Calculated properties

Task: estimate the GGA-PBEsol result for Ba6Ge4InZn3 (space group C2, No. 5).
Answer: density of states within about 0.4 eV of the Fermi level 0.632 states/eV per atom and energy of mixing from Ba3Zn2Ge2 and Ba3In2Ge2 in the Immm structure 4.888 meV/atom

Q: What does GGA-PBEsol give for a neutral Si vacancy (site 2 of 5) in Sn3Si5 (space group Pm) (32-atom cell, Sn-rich)?
A: The formation energy is 1.74 eV.

Task: estimate the GGA-PBEsol result for Cu3Ti (space group Fm-3m, No. 225).
Answer: computed band gap 0.00 eV

Q: What does GGA-PBEsol give for O substituting for N in AlBNP (space group Pmc21) (1 in 8)?
A: The substitution energy is -1.04 eV.